Computed values

| Compound | Symmetry | Theory | Result |
|---|---|---|---|
| PbAlTeO6 | P-31c | r²SCAN | unscreened plasma energy of free electrons 2.74 eV; least unscreened plasma energy over polarisations 2.43 eV; lowest plasmon 1.39 eV; interband onset 1.74 eV; width of clear window above plasmon 0.35 eV; sunlight absorbed by an opaque piece 73 % |
| VZn₁₅ | P6̄m2, No. 187 | r²SCAN | formation energy -0.01 eV/atom |
| Ti₂PdP₂ | P6₃/mmc, No. 194 | r²SCAN | nearest neighbours (Pd–P) 2.22 Å; nearest neighbours (Ti–P) 2.53 Å |
| Zn₂Ga₂Al₃ | C2/m, No. 12 | r²SCAN | width of hyperbolic range 0.00 eV; mean interband ε2 from 800 to 2500 nm 67 |